DFT results

Zr<sub>2</sub>Ge [I4/mcm, tetragonal] by r²SCAN → formation energy -0.82 eV per atom
Sn<sub>2</sub>Si<sub>3</sub>Ge<sub>3</sub> [Cm, monoclinic] by PBEsol → formation energy 0.06 eV per atom